First-principles data

Sn<sub>2</sub>MgCaO<sub>6</sub> (C2/m), superlattice with 2/2 periodicity by r²SCAN → electron effective mass m* 0.32 m₀
Ir<sub>5</sub>WTa<sub>6</sub> (Cmmm) by r²SCAN → mean density of states in a window of roughly ±0.4 eV centred on E<sub>F</sub> 0.856 states/eV per atom
NiO<sub>2</sub> (nickel dioxide), 2D slab, bilayer, 180° twist, O on top of Ni by r2SCAN+D3(BJ) → ionization potential 8.54 eV
AgLi<sub>3</sub>H<sub>4</sub>Se<sub>4</sub> (P2) by r²SCAN → direction-averaged hole mass m<sub>h</sub> (harmonic mean) 0.758 m₀